Simulation summary

optB88-vdW//rev-vdW-DF2 run on the reaction SiCl2F2* → SiClF2* + Cl* on Si-terminated C49-TiSi2(021) (axes a < c < b) (remark: not checked against measurements) finished: ΔE_rxn (species adsorbed separately) = -1.05 eV
optB88-vdW//r2SCAN+rVV10 run on Si(100)-(2×1) with Cl-Si-Si-Cl surface dimers (one Cl per dimer atom), reaction HfCl4 → HfCl3* + Cl* (opening one of the surface's Si-Si bonds), 1.18 nm² surface unit cell (remark: not checked against measurements) finished: ΔE_r for forming the adsorbed products from the non-interacting reactants = 1.68 eV
r2SCAN+rVV10//rev-vdW-DF2 run on decomposition NH3* → NH2* + H* over Al-terminated γ-TiAl(110) (remark: not checked against measurements; the slab's lower magnetic state isn't used) finished: ΔE_rxn (species adsorbed separately) = -0.70 eV
rev-vdW-DF2//r2SCAN+rVV10 run on amorphous SiO2 with 4.1 OH per nm², reaction O-[C3H9Si]* + Ru(EtCp)2 → O-Ru(EtCp)* + [C3H9Si]EtCp (Ru(EtCp)2 = bis(ethylcyclopentadienyl)ruthenium) at a full inhibitor layer of hexamethyldisilazane (bound by SiMe3(NHSiMe3) + H* → SiC3H9* + SiC3H11N; 2.8 per nm²), less one molecule per cell,, 1.45 nm² cell (remark: not checked against measurements; one patch of a glass that a learned potential made; the slab has a lower form) finished: ΔE_r for forming the adsorbed products from the non-interacting reactants = 2.79 eV
PBE0-D3(BJ) on r2SCAN+rVV10 geometries run on phosphosilicate glass with one P to eight Si (modelled as Si32P4O74), reaction P-O + HCl → P-Cl + H-O of one molecule with one P-O bond, at one 1.57 Å bond picked as typical, with the attacked P bonded to 4 O, and the leaving O to 1 P and 1 Si at an angle of 134° to the bond (remark: the same calculation in r2SCAN+rVV10 missed its lab check on reaction energies; the glass is a bond-switching model) finished: ΔE_r with respect to the isolated gas molecule and the empty glass host (exothermic if < 0) = 0.48 eV
ωB97M-V//r2SCAN+rVV10 run on a-Si3N4 surface bearing 4.3 NH2 groups and 4.3 NH groups per nm², reaction C4H7O2* + H* → nPrCOOH at a full inhibitor layer of butanoic acid (bound by nPrCOOH + NH2* → C4H7O2* + NH3; 4.3 per nm²), 1.16 nm² surface unit cell (remark: r2SCAN+rVV10 missed its lab check on layers' densities and losses; its edge-sharing tetrahedra may be unusually reactive; one patch of a glass that a learned potential made; the slab has a lower form) finished: energy change of reaction, with the products still adsorbed = 2.63 eV, reaction energy to the separated products = 4.50 eV, ΔE_des (gaseous product) = 1.87 eV
rev-vdW-DF2 run on reaction Sc(Me-amd)2* + H* → Sc(Me-amd)* + HMe-amd* on Al/Sc-terminated Al3Sc(111), HMe-amd: N,N'-dimethylacetamidine, Me-amd: N,N'-dimethylacetamidinate (remark: this method puts whole depositions too far uphill) finished: ΔE_rxn (species adsorbed separately) = 1.11 eV
optB88-vdW//r2SCAN+rVV10 run on amorphous Ta2O5 with 4.7×10¹⁴ OH/cm², reaction O-H* + Ru(EtCp)2 → O-Ru(EtCp)* + EtCpH (Ru(EtCp)2 = bis(ethylcyclopentadienyl)ruthenium) at a full inhibitor layer of trimethoxy(propyl)silane (bound by Si(nPr)(OMe)3 + H* → SiC5H13O2* + CH4O; 1.6 per nm²), less one molecule per cell,, 1.27 nm² surface unit cell (remark: not checked against measurements; one patch of a glass that a learned potential made; the slab has a lower form) finished: ΔE_r for forming the adsorbed products from the non-interacting reactants = -0.78 eV, ΔE_r for non-interacting reactants going to non-interacting products = 1.41 eV
rev-vdW-DF2 run on the reaction CHC(O)CHCCHC* → CCHCCHCO* + CH* on Ru(0001) (remark: not checked against measurements) finished: ΔE_rxn (species adsorbed separately) = -0.79 eV
r2SCAN+rVV10 run on Al2O3(0001) (α phase, bare surface), ligand transfer O* + CCl4 → O-CCl3* + Cl*, which hands Cl to a top Al atom (originally bonded to 3 O), surface unit cell of 1.37 nm² (remark: not checked against measurements; other bonds change too) finished: energy of reaction, separated reactants to product = -2.91 eV
r2SCAN+rVV10 run on bare TiN(100), reaction [C5H7O2]* + Ru(C6H6)(chd) → [C5H7O2]Ru(C6H6)* + chd (Ru(C6H6)(chd) = (benzene)(1,3-cyclohexadiene)ruthenium) at a full inhibitor layer of acetylacetone (enol) (bound by Hacac → C5H7O2* + ½ H2; 3.4 per nm²), less one molecule per cell,, 1.78 nm² cell (remark: not checked against measurements; a spectator ligand has slipped on or left its metal; the separated products may be too high) finished: ΔE_r for non-interacting reactants going to non-interacting products = 2.18 eV
r2SCAN+rVV10//rev-vdW-DF2 run on scission of chemisorbed Ni(CH2CHCH2) into adsorbed Ni and adsorbed CH2CHCH2 on Al/Ni-terminated NiAl(110) (remark: this method puts whole depositions too far uphill) finished: ΔE_rxn (species adsorbed separately) = 0.97 eV
optB88-vdW//rev-vdW-DF2 run on cyclo[CH(SiCl)CHCHCHCH](ads) → C5H5(ads) + SiCl(ads) over Si-terminated NbSi2 (10-12) (remark: not checked against measurements) finished: ΔE_rxn (species adsorbed separately) = -0.29 eV
rev-vdW-DF2//r2SCAN+rVV10 run on amorphous HfO2 with 6.7×10¹⁴ OH/cm², reaction O-H* + Hf(MeCp)2Me2 → O-Hf(MeCp)2Me* + CH4 (Hf(MeCp)2Me2 = dimethylbis(methylcyclopentadienyl)hafnium), 1.19 nm² surface unit cell (remark: not checked against measurements; one patch of a glass that a learned potential made) finished: ΔE_r for forming the adsorbed products from the non-interacting reactants = -2.51 eV, ΔE_r for non-interacting reactants going to non-interacting products = -2.28 eV, overall reaction energy, separated reactants to separated products (annealed surface) = -2.41 eV, ΔE_des (gaseous product) = 0.23 eV
rev-vdW-DF2 run on Hf(NH3)Cl2* → HfCl2* + NH3* on Hf/N-terminated HfN(100) (remark: this method puts whole depositions too far uphill; the program warned about an electronic state) finished: ΔE_rxn (species adsorbed separately) = -0.02 eV
optB88-vdW//rev-vdW-DF2 run on reaction Me-amd* → CH3NC(CH3)NCH2* + H* on Ru/Si-terminated CsCl-type RuSi(110), Me-amd: N,N'-dimethylacetamidinate (remark: not checked against measurements) finished: ΔE_rxn (species adsorbed separately) = 0.35 eV
optB88-vdW//rev-vdW-DF2 run on Al(Me-amd)I* → Al(Me-amd)* + I* on the Al/Ir-terminated IrAl(110) surface, Me-amd: N,N'-dimethylacetamidinate (remark: this method puts whole depositions too far uphill) finished: ΔE_rxn (species adsorbed separately) = -0.23 eV
RPBE//rev-vdW-DF2 run on CH2C(O)CH2O* dissociation to CH2C(O)CHO* + H* at the (111) surface of copper (remark: not checked against measurements) finished: ΔE_rxn (species adsorbed separately) = 0.06 eV
optB88-vdW//rev-vdW-DF2 run on the reaction Al(Me-amd)Cl* → Al(Me-amd)* + Cl* on Al/Co-terminated CoAl(110), Me-amd: N,N'-dimethylacetamidinate (remark: this method puts whole depositions too far uphill) finished: ΔE_rxn (species adsorbed separately) = -0.06 eV
r2SCAN+rVV10//rev-vdW-DF2 run on decomposition of adsorbed Mo(NH)(PF3) to adsorbed Mo(NH) and PF3 over the Mo/N-terminated (001) surface of β-Mo2N (remark: this method puts whole depositions too far uphill; the program warned about an electronic state) finished: ΔE_rxn (species adsorbed separately) = 0.73 eV
RPBE//rev-vdW-DF2 run on the reaction Ni(tmeda)Cl2* → NiCl2* + tmeda* on Si-terminated NiSi2(111), tmeda: tetramethylethylenediamine (remark: this method puts whole depositions too far uphill; may be bound too weakly, as this method favours another spin) finished: ΔE_rxn (species adsorbed separately) = -0.48 eV
rev-vdW-DF2 run on surface reaction MoCl4* + H* → MoCl3* + HCl* on the Si-terminated Mo3Si(110) surface (remark: this method puts whole depositions too far uphill) finished: ΔE_rxn (species adsorbed separately) = 0.41 eV
optB88-vdW//rev-vdW-DF2 run on CH2CO* dissociation into CH2* and CO* on Mo(111) (remark: not checked against measurements) finished: ΔE_rxn (species adsorbed separately) = 0.13 eV
rev-vdW-DF2 run on SiBrN(CH3)2* → SiN(CH3)2* + Br* on the Si-terminated tetragonal MoSi2(112) surface (remark: not checked against measurements) finished: ΔE_rxn (species adsorbed separately) = -0.09 eV
RPBE//rev-vdW-DF2 run on SiHCl* dissociation to SiH* + Cl* at the (111) surface of rhodium (remark: not checked against measurements) finished: ΔE_rxn (species adsorbed separately) = -0.31 eV
RPBE//r2SCAN+rVV10 run on bare Ir(111), reaction Ru(tmm)(CO)3 → C7H5O3Ru* + H* (by C-H scission; Ru(tmm)(CO)3 = tricarbonyl(trimethylenemethane)ruthenium), 1.02 nm² cell (remark: not checked against measurements) finished: ΔE_r for forming the adsorbed products from the non-interacting reactants = -0.47 eV
RPBE//r2SCAN+rVV10 run on H-precovered Si0.5Ge0.5(001)-(2×1), reaction site excepted, reaction Cl* + H* → HCl(g) (recombinative desorption) at the two atoms of one dimer (Si-Cl and Si-H), surface cell area 2.46 nm² (remark: not checked against measurements; one random arrangement of the alloy) finished: reaction energy to the separated products = 2.42 eV
r2SCAN+rVV10 run on W(110) (clean surface), reaction [C2H5O]* + HfI4 → I* + [C2H5O]HfI3 at a full inhibitor layer of ethanol (bound by EtOH → C2H5O* + ½ H2; 6.7 per nm²), less one molecule per cell,, 1.48 nm² surface unit cell (remark: not checked against measurements; the reference layer relaxed to a lower form; the separated products may be too high) finished: ΔE_r for non-interacting reactants going to non-interacting products = -1.17 eV
ωB97M-V//r2SCAN+rVV10 run on otherwise adsorbate-free GaN(10-10) surface, reaction H* + H* → H2(g) (recombinative desorption) at two top atoms that surface each other across a trough (Ga-H and N-H), surface cell area 1.32 nm² (remark: not checked against measurements) finished: reaction energy to the separated products = 1.52 eV, energy change of reaction up to the adsorbed products = 1.34 eV, desorption energy of the volatile product = 0.18 eV
RPBE//rev-vdW-DF2 run on the reaction CHNH2* → CHNH* + H* on Si-terminated HfSi(210) (axes b < c < a) (remark: not checked against measurements) finished: ΔE_rxn (species adsorbed separately) = 0.33 eV
optB88-vdW//rev-vdW-DF2 run on reaction of adsorbed TiCl2 with adsorbed H to form adsorbed TiCl and HCl on the Si-terminated (210) surface of TiSi (lattice constants b < c < a) (remark: this method puts whole depositions too far uphill) finished: ΔE_rxn (species adsorbed separately) = 2.37 eV
ωB97M-V//r2SCAN+rVV10 run on amorphous WO3 with 4.1 OH per nm² (a model of tungsten's native oxide), reaction O-H* + Ru(tmm)(CO)3 → O-Ru(CO)3(tmm·H)* (Ru(tmm)(CO)3 = tricarbonyl(trimethylenemethane)ruthenium) at a full inhibitor layer of (dimethylamino)trimethylsilane (bound by SiMe3(NMe2) + H* → SiC3H9* + C2H7N; 2.7 per nm²), 1.46 nm² cell (remark: not checked against measurements; one patch of a glass that a learned potential made) finished: ΔE_r for forming the adsorbed products from the non-interacting reactants = 1.98 eV